elementary step AlH(CH3)2* → Al(CH3)2* + H* on IrAl(110) (Al/Ir termination, Cl precoverage 7.8 nm⁻²), surface cell area 1.02 nm² by r²SCAN+rVV10//rev-vdW-DF2 (remark: the same calculation in rev-vdW-DF2 missed its lab check on clean surfaces' barriers; the saddle has no imaginary mode on a rigid slab; the layer rearranges into a higher form than its reference, and a lower one may exist; the clean surface was searched harder than the layer; the saddle is mainly another motion than the bond's breaking; it binds differently on the clean surface; the clean surface's value is doubtful; the top lies below the separated reactants or products) => ΔEa,app (covered − clean), with gas-phase reference states 0.78 eV
diamond cubic Si in Fd-3m, Al on Si's site next to Al on Si's site, net spin 1 μB at charge -1 and 0 μB at charge -2 by HSE06 + one-dimensional multiphonon theory (remark: the pair isn't bound at some charges; other routes probably dominate; such values missed their lab check badly, and real capture can be far faster) => direct MPE electron capture cross section at 300 K (initial charge -1) 4.6e-21 cm², direct MPE electron capture cross section at 150 K (initial charge -1) 1.9e-21 cm², direct MPE electron capture cross section at 450 K (initial charge -1) 6.3e-21 cm², electron trapping coefficient at 300 K via direct multiphonon emission, trap charge state -1 prior to capture 9.5e-14 cm³/s, Eσ for electron capture near 300 K, initial charge state q = -1 0.02 eV
otherwise H-covered diamond(001)-2×1, reaction PH3(g) → PH2* + H* (dissociative adsorption) at the two atoms of one dimer (bare C and bare C), 1.01 nm² surface cell by RPBE//r²SCAN+rVV10 (remark: r2SCAN+rVV10 missed its lab check on barriers; a lower path may exist) => activation barrier relative to the adsorbed state 0.41 eV, transition state energy with respect to the isolated reactants 0.51 eV, Ea,rev 2.75 eV, overall energy barrier (largest rise from any state to a later one) 0.51 eV
ordered In0.25Al0.75P in P-43m, #215, Mg-on-Al substitution, alloy with an ordered atomic arrangement by DFT-HSE06 (remark: a further charge may be stable; not checked against measurements) => maximum stable charge state, q_max 0.00 e, q_min (lowest stable charge state) -1 e
amorphous Ga-Zn-O with Ga:Zn = 1:2, O atom (neighbours Ga at 1.86 Å (which has 4 O), Ga at 1.90 Å (5 O), Zn at 1.96 Å (4 O); 3.1 Å from the defect) at an O vacancy holding two H (charge 0; as two H on metals; the missing O was bonded to 4 Zn; nearest metals Zn at 1.6 Å, Zn at 1.8 Å, Zn at 2.3 Å, Zn at 2.6 Å and Zn at 3.4 Å) by r²SCAN ΔSCF (remark: not checked against measurements; a learned potential made the glass) => ΔEB(O 1s) with respect to the pristine-film O average -0.50 eV
bare La2O3(0001) in its hexagonal polymorph, ordered monolayer of the sulfonic acid C18H38O3S (R-SO3H → RSO3* + H*, R = octadecyl, H* on a surface anion), grafting density 2.99 molecules/nm², 2 per simulation cell by rev-vdW-DF2 (remark: includes a rearrangement of the surface) => number of gauche defects in the tails 0 per cell, ⟨N_bonds⟩ (molecule–surface) 4.5 per molecule, average length of the bonds between the molecule's oxygen and surface lanthanum 2.85 Å
α-cristobalite SiO2(101) with 4.9 single silanols per nm², loss peak (mostly the O-H stretch of OH bonded to Hf; the higher in wavenumber of 2 such) in the infrared difference spectrum (after less before, reacting groups only, field normal to the surface, 20 cm-1 line width) of the step Hf-O-H* + InMe3 → Hf-O-InMe2* + CH4 (earlier: HfCl4 binds at O-H and loses Cl as HCl, then H2O replaces the grafted group's Cl with OH, releasing HCl (three times)), 1.6 nm² cell by r²SCAN+rVV10 (remark: such values missed their lab check in r2SCAN+rVV10; the product may have lower forms) => vibrational frequency in the harmonic approximation 3928 cm-1
p(2×1)-O/W(110) (0.5 ML, threefold hollow), O atom (in OH; bonded to H, and to 3 W of the surface) of the adsorbed product of the step H2O → OH* + H* (H2O dissociates at a bond to H), surface concentration Γ = 0.88 nm⁻² by PBEsol ΔSCF on r²SCAN+rVV10 geometries (remark: not checked against measurements; the product may have lower forms) => EB(O 1s) + Φ(adsorbate-free surface) − EB(O 1s of O bonded to 2 H in gas-phase H2O) -2.19 eV
one additional Cl atom incorporated in an amorphous W36Si14N50 matrix, zero-point energy omitted, average of the model structures by PBEsol on rescaled r²SCAN geometries (remark: not checked against measurements; a cell of the glass isn't fully settled; a site's energy may be too low, if the glass itself settled; a most stable site has a host atom moved to another place, and a lower one may have been missed; a learned potential made the glass) => solution energy per atom at the most stable site relative to Cl2 gas -1.19 eV
ZrAl in Cmcm, #63, vacancy–N complex (V_Zr–N_i) by DFT-r2SCAN (remark: not checked against measurements; only metastable, as the same atoms are lower as a pair) => defect formation energy relative to the lowest-energy N site at the Zr-rich limit where a native defect becomes spontaneous 3.93 eV, defect formation energy relative to the lowest-energy N site at the Al-rich limit where a native defect becomes spontaneous 2.59 eV, defect formation energy relative to the lowest-energy N site, with chemical potentials halfway between their extremes 3.26 eV
tetragonal polymorph of Hf0.5Zr0.5O2 (P42/nmc) with 9.38% of its cation sites taken by Al and 9.38% by V, fully relaxed, single Hf13Zr13Al3V3O64 SQS by DFT-HSE06 (remark: not checked against measurements; the tetragonal cell is distorted, and is tetragonal only on average) => calculated energy gap (counting any defect levels) 3.8 eV
overall reaction Ti(N(CH3)2)4(g) + 2 SiH4(g) → TiSi2(s) + 2 HN(CH3)2(g) + 2 CH3NCH2(g) + 4 H2(g) by ωB97M(2) with measured sublimation enthalpies and rev-vdW-DF2's formation energy of the solid (remark: the same calculation in ωB97M-V missed its lab check) => reaction enthalpy at 298 K 1.57 eV
a single Sb adatom at a close-packed step of fcc Co(100) by r²SCAN+rVV10 => total-energy difference, adatom at the base of the step minus adatom on the terrace -0.520 eV
gas-phase ion-pair formation e⁻ + SnMe(OMe)2 → Sn(OMe)2⁺ (rearranged) + CH3⁻ + e⁻ by CCSD(T)//ωB97X-D3(BJ) (remark: not checked against measurements) => 0 K thermochemical limit for the reaction 9.12 eV
Co at the Ir(111)/β-Si3N4(0001) coincidence interface, most stable solute position, Γ = 1/1.60 atoms/nm², 25:3 interface supercell, twisted by 30°, Si3N4 lattice strained 3.2% and 3.2% by DFT-r2SCAN (remark: an idealized interface, with no sites tried inside the Si3N4) => shortest Co-Ir distance from the solute 2.54 Å, shortest Co-N distance from the solute 3.16 Å, shortest Co-Si distance from the solute 3.51 Å, Bader charge of solute Co 0.61 e, Hirshfeld magnetic moment of the Co solute 2.06 μB, Voronoi volume of the Co solute 15.9 Å^3
outward diffusion of F at the Si-terminated ZrSi2(021) surface, axes c < a < b, the most weakly bound atom of an adsorbed layer of 9.8 F atoms/nm² (6 per cell), with the others left on the surface, from its most stable site up to 2.58 Å deep to that on the surface by BEEF-vdW + harmonic transition-state theory on rescaled rev-vdW-DF2 geometries and vibrations (remark: not checked against measurements; metastable, as a structure with a displaced host atom lies lower; a whole plane shifted sideways, so it may depend on the slab's size; a lower minimum on the inner side makes the barrier from there higher; the saddle leads to a state with another adatom moved) => log₁₀ k (T = 200 °C, k in s⁻¹) -0.1, log₁₀ k (T = 300 °C, k in s⁻¹) 2.2, log₁₀ k (T = 400 °C, k in s⁻¹) 3.7
amorphous HfO2 with 6.7 OH per nm², reaction O-Hf(C5H5)(NMe2)2* + H2O → O-Hf(C5H5)(NMe2)(OH)* + HNMe2 (co-reactant's ligand exchange; following O-H* + HfCp(NMe2)3 → O-Hf(C5H5)(NMe2)2* + HNMe2; the grafted Hf is bonded to one O and one OH of the surface), 1.19 nm² cell by rev-vdW-DF2//r²SCAN+rVV10 (remark: not checked against measurements; one patch of a glass that a learned potential made) => binding energy before reaction (negative if bound) -0.76 eV, overall reaction energy, from separated reactants to separated products -0.93 eV, energy change from separated reactants to products still adsorbed on the surface -1.54 eV, E_des (product) 0.62 eV
isolated Cu adatom at the A step of stepped Re(0001) (square microfacet) by r²SCAN+rVV10 (remark: this method missed its lab check on metal adatoms) => adsorption energy of the adatom attached to the step from the lower terrace, free-atom reference (negative = bound) -4.486 eV
F-43m BAs with [Be_B] = 2.3×10²¹ cm⁻³ (6.25% of B sites), neutral dopants in a periodic supercell, undoped r2SCAN lattice parameters, without SOC by LAK on r²SCAN geometries (remark: not checked against measurements) => impurity potential seen by holes 0.52 eV from EV at a crystal momentum transfer of 0.93 Å⁻¹ (rms matrix element × V_cell) 79 eV Å³
amorphous oxide with a metal composition of In:Ga:Zn = 5:1:6, Zn atom (bonded to 5 O; 3.20 Å from the defect) at an O vacancy with one H 2.7 Å away (charge -1; as H on metal; the missing O was bonded to 2 In and 2 Zn; the metals nearest to the vacant site are In at 1.7 Å, Zn at 1.9 Å, In at 2.0 Å, Zn at 2.7 Å and Ga at 3.6 Å) by DFT-r2SCAN (remark: such values missed their lab check; a learned potential made the glass; it may ionize in a larger cell; metals trap two of the electrons, and in HSE06 such forms are almost never as stable as charge +1) => ⁶⁷Zn NMR quadrupolar coupling parameter C_Q 14.6 MHz, asymmetry parameter of the nuclear quadrupole interaction 0.24
pristine RuAl (110) facet, N atom (in C8H24N4Ta; bonded to 2 C and Ta; N-C 1.45 to 1.46 Å, N-Ta 2.01 Å) of reacted Ta(NMe2)5 (split into C8H24N4Ta (on Al and Ru), C2H5N (on Al and Ru) and H (on Ru)), surface concentration Γ = 1.00 nm⁻² by r²SCAN ΔSCF on r²SCAN+rVV10 geometries (remark: not checked against measurements; other products may be lower) => core-level N 1s binding-energy shift (relative to N bonded to 2 C and Ta in gaseous Ta(NMe2)5, a mean over 5 such atoms, after adding the adsorbate-free surface's work function) 0.25 eV, initial-state part of the N 1s shift (relative to N bonded to 2 C and Ta in gaseous Ta(NMe2)5, a mean over 5 such atoms, after adding the adsorbate-free surface's work function) 2.11 eV, final-state (screening) part of the N 1s shift (relative to N bonded to 2 C and Ta in gaseous Ta(NMe2)5, a mean over 5 such atoms, after adding the adsorbate-free surface's work function) -1.86 eV
amorphous Ga-Zn-O with Ga:Zn = 1:1, Ga atom (bonded to 4 O; 3.63 Å from the defect) at an O vacancy holding one H (charge +1; as H on metal; the missing O was bonded to 1 Ga and 2 Zn; nearest metals Zn at 2.0 Å, Ga at 2.1 Å, Zn at 2.3 Å, Ga at 2.9 Å and Ga at 3.2 Å) by HSE06 on r²SCAN geometries (remark: such values missed their lab check; a learned potential made the glass) => ⁷¹Ga QCC (C_Q) 11.9 MHz
second transition state in the aqueous cleavage of the Si-O bond of Si(OH)2-O in the ring Si(OH)2O(SiH2O)3 (a cluster model of SiO2) by H3PO4 with H3O⁺, 3 further explicit waters, etchant at 1 mol/L, its parts already together, associative path; at this point: H transfer by ωB97M-V/SMD//B3LYP-D4 => WBI of the Si–O bond to the leaving group 0.71, IAO charge on the central Si atom 1.88 e, IAO charge on the leaving O -1.01 e
decomposition of TaCl* to Ta* and Cl* on the (110) surface of Al3Ta, Al-terminated and precovered with 17.2 Al per nm², surface cell area 1.4 nm² by optB88-vdW//rev-vdW-DF2 (remark: this method puts whole depositions too far uphill; the surface itself rearranges; an adsorbed state may be short-lived) => ΔE of reaction with adsorbates at infinite separation 1.24 eV
breakup of surface-bound (CH3)2NNH2 into adsorbed N(CH3)2 and NH2 fragments on the (110) face of molybdenum already carrying 2.7 CH2CHCH2 per square nanometer, surface cell area 1.12 nm² by harmonic transition-state theory on optB88-vdW//rev-vdW-DF2 (remark: the same calculation in rev-vdW-DF2 missed its lab check on clean surfaces' barriers; the layer rearranges into a higher form than its reference, and a lower one may exist; may be too fast, as any rise to the separated fragments isn't counted) => base-10 logarithm of the forward reaction rate constant in s⁻¹ at 200 °C 10.4, base-10 logarithm of the forward reaction rate constant in s⁻¹ at 300 °C 10.8, base-10 logarithm of the forward reaction rate constant in s⁻¹ at 400 °C 11.1
the aqueous cleavage of the In-N bond of InF2(H2O)-NHIn(OH)2(H2O) (a cluster model of InN) by water, 3 further explicit waters, in pure water, hydrolysis by ωB97M-V/C-PCM//B3LYP-D4 (remark: this method missed its lab check; the metal has fewer neighbors than in many solids, so may react far more easily than its film; the metal may hold too few waters; ωB97M-V's barriers on metals are below measured ones; forms with a further bridge, which can be much lower, were left out) => activation free energy at 25 °C (largest rise from the reactants or any earlier minimum) 70.6 kJ/mol, log10 of the pseudo-first-order Eyring rate constant per bond in s⁻¹ at 25 °C in pure water 0.4
amorphous In-Zn-O with In:Zn = 1:2, Zn atom (bonded to 4 O; 3.42 Å from the defect) (the lower in coupling of 2 such) at an O vacancy holding one H (charge -1; as H on metal; the missing O was bonded to 4 Zn; nearest metals Zn at 1.8 Å, Zn at 1.8 Å, Zn at 2.0 Å, Zn at 2.1 Å and Zn at 2.9 Å) by HSE06 on r²SCAN geometries (remark: such values missed their lab check; a learned potential made the glass; it may ionize in a larger cell; metals trap two of the electrons, and in HSE06 such forms are almost never as stable as charge +1) => ⁶⁷Zn NMR quadrupolar coupling parameter C_Q -23.7 MHz
organosilicate glass (SiCOH) with CH2 as a quarter of its bridges (modelled as Si32C16O48H32), reaction Si-O + H2S → Si-SH + H-O of one molecule with one Si-O bond, at one 1.62 Å bond picked as typical, with the attacked Si bonded to 3 O and 1 C, and the leaving O to 2 Si at an angle of 133° to the bond by transition-state theory on r²SCAN+rVV10 (remark: not checked against measurements; the glass is a bond-switching model; the attacked bond doesn't fully break; no tunnelling or back reaction) => log10 prefactor (s⁻¹, incl. ZPE term, 900 °C) 11.1
amorphous oxide with a metal composition of In:Ga:Zn = 4:1:1, O atom (bonded to 2 In and 1 Ga; 3.76 Å from the defect) at interstitial H (charge +1; as a hydroxyl; nearest metals In at 2.5 Å, In at 2.5 Å, In at 2.8 Å, In at 3.0 Å and In at 3.3 Å) by DFT-r2SCAN (remark: not checked against measurements; a learned potential made the glass; without the cell's charged background, about 0.2 eV higher per unit of positive charge; with the core hole its sign may differ) => initial-state contribution to the O 1s binding energy shift from the average over O atoms in the defect-free film -0.11 eV, O 1s BE shift (initial state only, same atom, defective minus pristine) 0.07 eV
MoSi2 deposition via MoBr4(g) + 3 SiH3CH3(g) → MoSi2(s) + SiBr4(g) + 3 H2(g) + 3 CH4(g) by RPBE//rev-vdW-DF2 (remark: this method missed its lab check, putting depositions too far uphill) => ZPE-uncorrected reaction energy (electronic energies only) -3.96 eV, thermodynamic driving force as ΔG of reaction at 200 °C, each gas at 1 bar -4.99 eV, thermodynamic driving force as ΔG of reaction at 300 °C, each gas at 1 bar -5.21 eV, thermodynamic driving force as ΔG of reaction at 400 °C, each gas at 1 bar -5.43 eV
amorphous oxide with a metal composition of In:Ga:Zn = 1:3:2, O atom (bonded to 2 In, 1 Ga and 1 Zn; 3.40 Å from the defect) at an O vacancy (charge 0; the missing O was bonded to 1 In and 2 Zn; nearest metals Zn at 1.8 Å, In at 1.8 Å, Zn at 1.8 Å, In at 3.4 Å and In at 3.4 Å) by LAK on r²SCAN geometries (remark: such values missed their lab check; a learned potential made the glass) => ¹⁷O quadrupolar coupling constant C_Q -2.32 MHz
GaAlSb2 in P-4m2, Ge on Sb's site, an ordered alloy, in the growth that favours it most, with chemical potentials relative to the elements of 0 eV for Ge and -0.41 eV for Sb by r²SCAN+rVV10 with HSE06 band edges (remark: not checked against measurements) => ΔEf(q = -1) with the Fermi energy at the VBM 0.70 eV, energy of defect formation with the Fermi level at the gap centre 0.15 eV